DFT results

La4N2SeS2 [C2/m] by r2SCAN+rVV10 → electron effective mass m* 0.85 m₀
SrMnO₃ (strontium manganese trioxide) [P6₃mc] by r2SCAN+U → E_f -2.50 eV atom⁻¹
C₇H₂Cl₃N [P2₁/c] by r2SCAN+rVV10 → 3p-projected electron count per Cl site in the occupied bands 5.0, barycentre of the filled part of the Cl 3p band referenced to the valence band edge Ev -2.97 eV
Rb₂CeCl₆ [P3̄m1] by r2SCAN+rVV10 → E_f -2.37 eV atom⁻¹
C₂₂H₂₄N₄O₄Zn [P1̄] by r2SCAN+rVV10 → elastic constant C24 -3.0 GPa, elastic constant C25 1.1 GPa, elastic constant C26 1.7 GPa, elastic constant C34 -2.2 GPa, elastic constant C35 -9.8 GPa, elastic constant C36 -1.1 GPa
SrCu8P4 [I4/m] by r2SCAN meta-GGA → density of states at the Fermi energy 0.28 per eV per atom
Gd₁₆Ir₄In₄O [F4̄3m] by r2SCAN meta-GGA → average Bader charge of Gd 1.06 e, average Bader charge of Ir -2.50 e, average Bader charge of In -1.38 e, average Bader charge of O -1.49 e
Sc₆NiRh₂ [Fmmm] by r2SCAN meta-GGA → V/N 19.2 Å³/atom
V₂Sn [I4/mmm] by r2SCAN meta-GGA → shear modulus G 86.4 GPa, E-modulus 207 GPa, Poisson ratio 0.20, density 7.43 g/cc, inverse volume compressibility 114 GPa, A^U 0.16
SrSbS₃ [Pnma] by r2SCAN meta-GGA → L* value 59, redness (a*) 5, CIE b* 0.00, CIELAB chroma C* 5
CsBa₂YCl₈ [P2/m] by r2SCAN+rVV10 → principal component of the electric field gradient at the cesium site -6.75 ×10²¹ V/m², EFG asymmetry (Cs) 0.17, magnitude of e²qQ/h at the Cs site 0.559 MHz, frequency of the uppermost Cs NQR line 0.120 MHz, principal component of the electric field gradient at the barium site -7.63 ×10²¹ V/m², EFG asymmetry (Ba) 0.60
MgTiZn [P4/nmm] by r2SCAN meta-GGA → d ln M/d ln V 3.70, inverse volume compressibility 63.3 GPa